orthorhombic LiNbO<sub>3</sub> [Pbcm] by r2SCAN shifted to the HSE06 gap → refractive index at long wavelengths 2.21, electronic permittivity 4.88, refractive index at 589 nm 2.28, birefringence at long wavelengths 0.038, birefringence at 589 nm 0.047, Abbe number 22 [expt.: LiNbO3 (R3c): electronic permittivity = 4.5 (single crystal, at 1060 nm, square of refractive index at 1.06 um), size of the birefringence = 0.0919 (single crystal, at 600 nm); LiNbO3 (trigonal, R3c): refractive index = 2.286 (at 633 nm)]